Computed values

[PET-OMAD-S (machine-learned potential)] rhombohedral Al₃NiTa₂ [R3̄m], Pb_{Al} defect, 1 in 12: substitution energy = 2.96 eV